formula	symmetry	method	remark	magnetic moment per atom [μB per atom]
cobalt niobium nitride (CoNb2N3)	P-62m	r2SCAN	the magnetic order is undecided	0.30